Calculated properties

compound, case, functional, remark, result
Ge-Si bond breaking by H2O in the water-solvated GeH(GeH3)2-SiH3 cluster model of SiGe, "direct mechanism in pure water, no adduct, 3 extra explicit H2O", LC-ωPBE-D3(BJ)/SMD//B3LYP-D4, this method missed its lab check; the change with temperature is unreliable; ωB97M-V's barriers for Ge and SiGe are far above those from measured etch rates, log10 of the pseudo-first-order Eyring rate constant per bond in s⁻¹ at 80 °C in pure water -20.2; log10 of the pseudo-first-order Eyring rate constant per bond in s⁻¹ at 160 °C in pure water -15.4
aqueous reaction of water with Si(NH2)2(OH)-NHSiH3 (a model cluster for silicon nitride) that breaks the Si–N bond with the help of H2PO4⁻, "3 additional explicit water molecules, 1 M etchant, associative mechanism", ωB97M-V/C-PCM//B3LYP-D4, "this method missed its lab check; the change with temperature is unreliable; probably overstates the barrier, as another protonated group would leave first; ωB97M-V's Si-N barriers are far below those from measured etch rates", lg(k/s⁻¹) per bond from Eyring theory at 80 °C and c(etchant) = 1 mol/L 4.9; lg(k/s⁻¹) per bond from Eyring theory at 160 °C and c(etchant) = 1 mol/L 4.7
splitting of the Si–N linkage of Si(OSiH3)(NH2)2-NHSiH3 (a molecular model of silicon oxynitride) by HF acting with the H3O⁺ cation in aqueous media, "extra explicit H2O: 3, etchant: 1 mol/L, preassociated, mechanism: associative", LC-ωPBE-D3(BJ)/SMD//B3LYP-D4, "this method missed its lab check; the change with temperature is unreliable; probably overstates the barrier, as another protonated group would leave first; ωB97M-V's Si-N barriers are far below those from measured etch rates", "log10 k (Eyring, per bond, k in s⁻¹, 80 °C, 1 M preassociated etchant) 8.6"
the aqueous oxidation of the Ge-Si bond of GeH(OH)2-SiH3 (a cluster model of SiGe) by H2O2, "3 further explicit waters, etchant at 1 mol/L, multistep oxidation", PBE0-D3(BJ)/SMD//B3LYP-D4, this method missed its lab check; the change with temperature is unreliable; ωB97M-V's barriers for Ge and SiGe are far above those from measured etch rates, lg(k/s⁻¹) per bond from Eyring theory at 80 °C and c(etchant) = 1 mol/L -1.3
the aqueous cleavage of the Si-O bond of Si(CH3)3-OSi(CH3)2(OSi(CH3)3) by acid hydrolysis with H3O⁺, "3 further explicit waters, etchant at 1 mol/L, direct path with no adduct", r2SCAN-D4/SMD//B3LYP-D4, "this method missed its lab check; the change with temperature is unreliable; probably too high, as the hydronium must stay beside the bond", lg(k/s⁻¹) per bond from Eyring theory at 80 °C and c(etchant) = 1 mol/L -2.5; lg(k/s⁻¹) per bond from Eyring theory at 160 °C and c(etchant) = 1 mol/L -1.1
wet-etch step in which aqueous OH⁻ breaks the Si-O bond of SiH(OSiH3)2-OSiH3 (a cluster representing HSQ), "3 additional explicit water molecules, 1 M etchant, associative mechanism", LC-ωPBE-D3(BJ)/SMD//B3LYP-D4, this method missed its lab check; the change with temperature is unreliable, lg(k/s⁻¹) per bond from Eyring theory at 80 °C and c(etchant) = 1 mol/L 4.4
"solution-phase oxidation by ClO⁻ of the Si–Ge linkage in Si(GeH3)(OH)2–GeH3 (a cluster mimicking SiGe, with water as solvent)", "3 more waters included explicitly, 1 mol dm⁻³ etchant, oxidation proceeds stepwise", PBE0-D3(BJ)/SMD//B3LYP-D4, this method missed its lab check; the change with temperature is unreliable; ωB97M-V's barriers for Ge and SiGe are far above those from measured etch rates, lg(k/s⁻¹) per bond from Eyring theory at 80 °C and c(etchant) = 1 mol/L 4.5
Y-O bond breaking by HF(aq) in Y2O3 modeled as an Y(OH)F(H2O)-OY(OH)2(H2O) cluster, "3 additional explicit water molecules, 1 M etchant, pathway in which the metal first binds the incoming group", r2SCAN-D4/SMD//B3LYP-D4, "this method missed its lab check; the change with temperature is unreliable; another path, with a much lower barrier, may be taken instead; the metal has fewer neighbors than in many solids, so may react far more easily than its film; the metal may hold too few waters; ωB97M-V's barriers on metals are below measured ones; forms with a further bridge, which can be much lower, were left out", lg(k/s⁻¹) per bond from Eyring theory at 80 °C and c(etchant) = 1 mol/L 6.9